r²SCAN gives a (11-20) slab of WCoNi2Si5 (P3m1) (thickness t = 3.7 Å) a mean nearest-neighbour distance of 2.234 Å, a geometric slab thickness excluding atomic radii of 2.563 Å and a minimum interatomic distance of 2.165 Å.

Stillinger-Weber (force field) gives Cd2SeS (Cmmm) a G_VRH of 27.54 GPa, a VRH-averaged elastic modulus E of 71.17 GPa, a formation energy referenced to the P42/mnm phases of CdSe and CdS of 2.794 meV atom⁻¹, an isotropic Poisson ratio (VRH) of 0.292, an isotropic aggregate VP of 4.394 km s⁻¹ and a transverse elastic wave velocity in the polycrystal of 2.381 km s⁻¹.

r²SCAN predicts that a (010) slab of Ga2V2O7 (C2/m) (thickness t = 8.5 Å) has a CBM depth below vacuum of 4.94 eV.

r²SCAN predicts that the (001) surface of V4AlSe8 (F-43m) (15.1 Å film) (remark: doubtful: the reference from which the result counts may be unsound) has an E_surf of 0.07 J/m^2.

r²SCAN gives Ta4Ru3Al (P4/mmm) a calculated bandgap energy of 0.00 eV.

GGA-PBEsol predicts that RbTlCdSe2 (C2/m) has a calculated bandgap energy of 1.27 eV.

GGA-PBEsol predicts that the (001) surface of cotunnite-type MnF2 (Pnma) (6.9 Å film) (remark: not the ground state) has a CBM depth below vacuum of 3.69 eV.

HSE gives Ta at the vanadium position (Ta_V) in ZrV2B2 (I4/mmm) (1 out of 10) a mean density of states in a window of roughly ±0.4 eV centred on EF of 0.368 states/eV per atom.